DFT results

Formula; Symmetry; Case; Method; Remark; Formation energy [eV/atom]
Cu2Al2Se3Te; Pm; -; r2SCAN+D3(BJ); doubtful: it includes the strain energy of another functional's geometry; -0.46
ZrTiSiGe; Pmmm; -; LDA; doubtful: it includes the strain energy of another functional's geometry; -0.56
Co3Ni4Pd; P2/m; -; PBEsol; -; 0.03
AgAu4PdSn2; Pm; ordering with Pm symmetry, 67% of pairs unlike; r2SCAN; -; -0.07
Ga3Se2; R-3m; -; LDA; -; -0.35
BaCdSn2O6; R32; -; r2SCAN; -; -2.01
Ga3AlNBi3; Pmm2; -; WC; doubtful: it includes the strain energy of another functional's geometry; 0.09
TaCoNi2; P4/mmm; -; r2SCAN; -; -0.24